Simulation summary

Calculations on RuAg2O2F4 [C2/m, No. 12] with SOGGA11-X yield a strong-absorption onset (α = 10 μm⁻¹) of 3.782 eV, a reflectance at 589 nm of 14.50 %, a n at 589 nm of 2.230, an absorption index k at 589 nm of 0.000, a n at 193 nm of 1.398 and an absorption index k at 193 nm of 0.155.